Computed values

Br + Mo system (two neutral atoms in free space), lowest electronic state found
functional: scalar-relativistic r²SCAN
highest occupied orbital energy (0.7 Å apart): -3.59 eV
highest occupied orbital energy (0.8 Å apart): -4.14 eV
highest occupied orbital energy (0.9 Å apart): -4.32 eV
highest occupied orbital energy (1 Å apart): -4.19 eV
highest occupied orbital energy (1.1 Å apart): -3.75 eV
highest occupied orbital energy (1.2 Å apart): -3.80 eV

gaseous SiH2F2
functional: PBE0-D3(BJ)
dipole moment: 1.51 D
HOMO energy: -9.91 eV
calculated HOMO-LUMO gap: 9.74 eV
zero-point energy: 59.9 kJ/mol
standard entropy at 298 K: 263 J/(mol K)
harmonic wavenumber of the strongest infrared band: 974 cm-1

one Mo atom on free-standing monolayer 1H-MoS2 with Re in place of one Mo
functional: HSE06+rVV10 on r²SCAN+rVV10 geometries
remark: the same calculation in r2SCAN+rVV10 missed its lab check
energy relative to the free atom (at the transition state for passing through): -0.65 eV
energy relative to an adatom on the pristine sheet (at the transition state for passing through): 0.56 eV

O adsorbed on free-standing monolayer 1T-ZrS2
functional: r²SCAN+rVV10+SOC
remark: the same atoms are lower as another defect; such values missed their lab check
transition level above valence band (+1/0): -0.06 eV
transition level below conduction band (+1/0): 1.55 eV
transition level relative to the vacuum level (+1/0): -6.82 eV
transition level above valence band (0/-2): 1.67 eV
transition level below conduction band (0/-2): -0.17 eV
transition level relative to the vacuum level (0/-2): -5.09 eV

vacuum-separated ZrO2 (010) slab containing 2 cation planes and constructed from the non-centrosymmetric orthorhombic structure (space group Pca2_1), polar axis c, in-plane lattice relaxed, with areas as cut, bare
functional: one-shot HSE06 on r²SCAN+rVV10 orbitals and geometries
remark: not checked against measurements; the film left that phase as it relaxed, and what it became depends on the search; the k-mesh can miss a band edge
ionisation energy (mean of both faces): 9.37 eV
electron affinity (mean of both faces): 3.03 eV
calculated band gap (counting any surface states): 6.34 eV

molybdenum cluster (n = 2) on a monolayer WS2 support, lowest form found, unreacted with the surface
functional: rev-vdW-DF2
remark: the same calculation in r2SCAN+rVV10 missed its lab check
binding energy per atom against isolated adatoms (positive if bound): 1.84 eV
energy to detach one atom as an isolated adatom: 3.69 eV
energy per atom relative to the bulk metal: 3.91 eV
binding energy per atom against free atoms (positive if bound): 2.85 eV

adsorbate-free amorphous HfO2, ligand transfer O* + SF4 → O-SF3* + F*, which hands F to a top Hf atom (originally bonded to 5 O), 1.19 nm² cell
functional: rev-vdW-DF2//r²SCAN+rVV10
remark: not checked against measurements; one patch of a glass that a learned potential made
reaction energy (from the separated reactants to the product): -2.45 eV

cubic ruthenium aluminide (RuAl) [Pm-3m, #221], rhenium dopant on an aluminum site (ReAl)
functional: r²SCAN + defect scattering theory
remark: not checked against measurements
residual resistivity in the dilute limit: 5.31 μΩ cm per at.%

additional barium atom in the amorphous InGaZnO4 matrix, Fermi level at mid-gap
functional: HSE06 on r²SCAN geometries
remark: not checked against measurements; a learned potential made the glass
most stable charge state: 2 e

the gas-phase ligand exchange ScCl3 + Al(C2H5)3 → Sc(C2H5)Cl2 + Al(C2H5)2Cl
functional: PW6B95-D3(BJ)//ωB97X-D3(BJ)
remark: not checked against measurements
reaction enthalpy at 298 K: 20.4 kJ/mol

bare (110) face of tungsten, methoxo(methyl)bis(methylcyclopentadienyl)hafnium adsorbed on a full inhibitor layer of acetic acid (bound by AcOH → C2H3O2* + ½ H2; 7.4 per nm²), less one molecule per cell,, 1.48 nm² cell
functional: optB88-vdW//r²SCAN+rVV10
remark: not checked against measurements
molecular adsorption energy (negative if bound): -0.73 eV

gaseous GeH(OMe)3⁺, doublet, cation of: trimethoxygermane
functional: ωB97X-D3(BJ)
largest O-Ge-O angle: 112 degrees

amorphous InGaZnO4 (cooled at 3 K/ps), O atom (neighbours Zn at 1.87 Å (which has 4 O), Ga at 1.90 Å (5 O), In at 2.12 Å (6 O)), defect-free, quenched sample 3
functional: HSE06 ΔSCF on r²SCAN geometries
remark: not checked against measurements; a learned potential made the glass
core-level O 1s binding-energy shift (relative to its element's mean in the defect-free film): -0.65 eV

the reaction CNH* → NH* + C* on Rh(111)
functional: rev-vdW-DF2
remark: not checked against measurements
reaction energy (each species adsorbed separately): -0.34 eV

dissociation of adsorbed CH2CHCH into adsorbed CHCHCH and an adsorbed H atom on Si-terminated MnP-type RhSi(011) (axes b < a < c)
functional: harmonic transition-state theory on rev-vdW-DF2
remark: this method missed its lab check on barriers
log10 of the forward rate constant in s⁻¹ (200 °C): 7.1
log10 of the forward rate constant in s⁻¹ (300 °C): 8.1
log10 of the forward rate constant in s⁻¹ (400 °C): 8.9
log10 of the backward rate constant in s⁻¹ (300 °C, per site at unit coverages): 9.2

substrate-free ultrathin film of anatase-type TiO2 (parent space group I41/amd, (101) orientation, 4 cation layers), 2×1 cell, with 1 NH3 taken up on each face per 39 Å² cell
functional: LDA on r²SCAN+rVV10 geometries
remark: not checked against measurements; these methods wrongly put other TiO2 phases below rutile
energy relative to the bulk rutile (P42/mnm) phase and free NH3 at 0 K: 36.3 meV per cation
energy of the crystal that it was cut from relative to the bulk rutile (P42/mnm) phase: -35.8 meV per cation